First-principles data

When V₅Al₃ [#139] is calculated with r²SCAN, the near-Fermi-level density of states (DOS, window half-width ≈ 0.2 eV) is 0.775 states/eV per atom.

When the (110) surface of SrTl [Pm-3m] (17.0 Å film) is calculated with HSE06, the near-Fermi-level density of states (DOS, window half-width ≈ 0.2 eV) is 0.585 states/eV per atom.